According to LDA, ilmenite-type zinc metastannate in R-3, rhombohedral (remark: doubtful: it includes the strain energy of another functional's geometry) has a formation energy of -1.72 eV per atom.